We ran DFT (PBEsol) on B₄AsP₃ in Cm and found that its bulk modulus is 162 GPa.